r²SCAN gives an In atom (bonded to 6 O; 3.20 Å from the defect) at interstitial H (charge +1; as a hydroxyl; nearest metals In at 2.6 Å, Ga at 2.6 Å, In at 2.7 Å, Ga at 2.7 Å and Ga at 3.0 Å) in amorphous mixed oxide of indium, gallium and zinc in the atomic proportions 2:2:1 (remark: not checked against measurements; a learned potential made the glass; without the cell's charged background, about 0.2 eV higher per unit of positive charge; with the core hole its sign may differ) an initial-state In 1s binding-energy shift (relative to its element's mean in the defect-free film) of 0.16 eV and an initial-state In 1s binding-energy shift (relative to the same atom without the defect) of 0.21 eV.
ωB97M-V//ωB97X-D3(BJ) gives the reaction RhCl(PF₃)₂(g) + SiH₂Cl₂(g) → Rh(SiHCl₂)(PF₃)₂(g) + HCl(g) (remark: not checked against measurements) a transition-state enthalpy at 298 K (relative to the separated reactants, singlet path, step 1 of 2) of -87.0 kJ/mol.
RPBE//rev-vdW-DF2 gives the reaction Pt(CH3)3(Cp)* → Pt(CH3)2(Cp)* + CH3* on Si-terminated PtSi(011) (axes b < a < c) (remark: the reactant is unbound in this method, so this means little) an activation barrier from the adsorbed reactant of 0.52 eV.
r²SCAN gives an O atom (bonded to 1 In and 2 Ga; 2.97 Å from the defect) at an O vacancy (charge 0; the missing O was bonded to 1 In and 2 Ga; nearest metals Ga at 1.4 Å, In at 1.7 Å, Ga at 2.9 Å, Zn at 3.3 Å and Ga at 3.4 Å) in amorphous In-Ga-Zn oxide (In:Ga:Zn = 1:2:1) (remark: not checked against measurements; a learned potential made the glass; with the core hole its sign may differ) an initial-state O 1s binding-energy shift (relative to its element's mean in the defect-free film) of -0.10 eV and an initial-state O 1s binding-energy shift (relative to the same atom without the defect) of -0.04 eV.
r2SCAN+rVV10 gives ZB AlN containing germanium dopants on 18.8% of cation sites and compensating cation vacancies at a site fraction of 6.25% (cell and ions relaxed to zero stress, single Al$_{36}$Ge$_{9}$N$_{48}$ SQS cell) a mean Bader charge of Al of 2.49 e, a mean Bader charge of Ge of 2.06 e and a mean Bader charge of N of -2.26 e.
r²SCAN predicts that Sn at the coincidence-site interface joining Mo(001) to TiN(001) (solute coverage 1 atom per 0.79 nm², 8:9 coincidence cell, 45° rotation, TiN strained -0.7% and -0.7%) (remark: this method missed its lab check; an idealized interface, with no sites tried inside the TiN) has a Rice-Wang change in the work of separation per solute atom (negative if embrittling) (solute on the TiN fracture surface) of 1.23 eV and a change in the work of separation per area (solute on the TiN fracture surface) of 0.25 J/m².
r²SCAN predicts that wurtzite Al$_{0.67}$Sc$_{0.33}$N with 8.33% Ca and 8.33% Hf on the cation sublattice (cell and ions relaxed to zero stress, single Al$_{24}$Sc$_{16}$Hf$_{4}$Ca$_{4}$N$_{48}$ SQS cell) (remark: not checked against measurements) has a lattice constant a of 3.386 Å and a lattice constant c of 4.996 Å.
scalar-relativistic ωB97M-V gives a free pair of neutral sodium and rubidium atoms (lowest electronic state found, classical scattering, repulsive part of the potential, vs. center-of-mass energy) (remark: not checked against measurements) a momentum-transfer cross section (at 100 eV) of 3.43 Å², a momentum-transfer cross section (at 300 eV) of 1.88 Å², a momentum-transfer cross section (at 1000 eV) of 0.925 Å² and a momentum-transfer cross section (at 3000 eV) of 0.416 Å².
rev-vdW-DF2//r2SCAN+rVV10 gives the reaction O-H* + Mo(PhEt)2 → O-Mo(PhEt)(PhEt·H)* (Mo(PhEt)2 = bis(ethylbenzene)molybdenum) at a full inhibitor layer of (dimethylamino)trimethylsilane (bound by SiMe3(NMe2) + H* → SiC3H9* + C2H7N; 2.8 per nm²), less one molecule per cell, on a-SiO$_{2}$ with an OH site density of 4.1 sites/nm² (supercell area of 1.45 nm²) (remark: not checked against measurements; one patch of a glass that a learned potential made; the slab has a lower form) a reaction energy (from the separated reactants to the adsorbed products) of 0.14 eV.
RPBE//r2SCAN+rVV10 gives the reaction OH(surface) + 1/2 Cl2(g) → Cl(surface) + 1/2 O2(g) + 1/2 H2(g) on rearranged form of amorphous InGaZnO4 with OH, after replacing 0.9 OH per nm² by Cl (1.16 nm² cell) (remark: not checked against measurements; one patch of a glass that a learned potential made) a mean reaction energy (from zero up to this coverage) of 0.49 eV.
ωB97X-D3(BJ) gives gaseous SnF(NH2)2⁺ (singlet, cation of: diamidofluorotin) a zero-point energy of 1.444 eV, a lowest harmonic wavenumber of 126 cm-1 and a highest harmonic wavenumber of 3690 cm-1.
r²SCAN predicts that the fluorine–vacancy pair moving on the oxygen sublattice in hafnon (hafnium(IV) silicate) (path: the lowest for long-range travel, charge +1) (remark: a rival form or path lies close; not checked against measurements) has a migration barrier at a hydrostatic volume change of -1.5% of 4.148 eV, a migration barrier at a hydrostatic volume change of +1.5% of 4.141 eV, a migration barrier at -2% biaxial strain in the (001) plane of 4.101 eV, a migration barrier at +2% biaxial strain in the (001) plane of 4.040 eV, a migration barrier at -1% strain under uniaxial stress along [100] in the most favourable orientation of 4.175 eV and a migration barrier at +1% strain under uniaxial stress along [100] in the most favourable orientation of 4.151 eV.